[r2SCAN meta-GGA] rhombohedral bismuth ruthenium iridium oxide (Bi4Ru3IrO14) (space group R-3m): net moment = 0.00 μB per atom
[r2SCAN+rVV10] IrGe2 (space group Fm-3m): net moment = 0.00 μB per atom
[r2SCAN+rVV10] tetragonal platinum sulfide (Pt3S) (space group I4/mmm): net moment = 0.00 μB per atom
[r2SCAN meta-GGA] tetragonal AgCdGaSiP2S2 (space group P-421m): net moment = 0.00 μB per atom
[rev-vdW-DF2] MoO3-II: net moment = 0.00 μB per atom
[r2SCAN meta-GGA] cubic scandium zirconium nitride (ScZr6N8) (space group Fm-3m): net moment = 0.00 μB per atom
[r2SCAN+rVV10] tetragonal sodium gallium telluride (NaGaTe2) (space group I4/mcm): net moment = 0.00 μB per atom
[r2SCAN meta-GGA] hexagonal RbAg3Au2 intermetallic (space group P6/mmm): net moment = 0.00 μB per atom
[HSE06 hybrid DFT] tetragonal Si7Se12S2 (space group I-42d): net moment = 0.00 μB per atom
[HSE06 hybrid DFT] hexagonal bismuth tantalum niobium sulfide (Bi4Ta9Nb3S24) (space group P-62m): net moment = 0.00 μB per atom
[HSE06+D3] trigonal zinc gallium selenide (ZnGa4Se5) (space group P3m1): net moment = 0.00 μB per atom
[r2SCAN meta-GGA] tetragonal ordered In0.25Ga0.75N (space group P-4m2): net moment = 0.00 μB per atom
[r2SCAN meta-GGA] Ag3Sn2Si3P6 (space group I-43m): net moment = 0.00 μB per atom
[r2SCAN meta-GGA] monoclinic cesium tin oxide (Cs2SnO3) (space group C2/m): net moment = 0.00 μB per atom
[r2SCAN meta-GGA] tetragonal barium niobium oxide (BaNb2O6) (space group P4mm): net moment = 0.00 μB per atom
[r2SCAN+rVV10] alpha-MnTe (space group P63/mmc): net moment = 0.00 μB per atom
[r2SCAN+rVV10] rhombohedral indium sulfide (InS) (space group R-3m): net moment = 0.00 μB per atom
[r2SCAN+rVV10] monoclinic AlNOF4 (space group P21): net moment = 0.00 μB per atom
[r2SCAN+rVV10] tetragonal AgCuZnGaS4 (space group I-4): net moment = 0.00 μB per atom
[r2SCAN+rVV10] sulvanite-type Cu3VSe4: net moment = 0.00 μB per atom
[r2SCAN meta-GGA] monoclinic CaNd5P2S4 (space group C2/m) (remark: 4f moments left out): net moment = 0.00 μB per atom
[r2SCAN meta-GGA] hexagonal WC (space group P-6m2): net moment = 0.00 μB per atom
[r2SCAN+rVV10] K2Cd2Te3 (space group C2/c): net moment = 0.00 μB per atom
[r2SCAN+rVV10] monoclinic Mg2Sn2AsP3 (space group C2): net moment = 0.00 μB per atom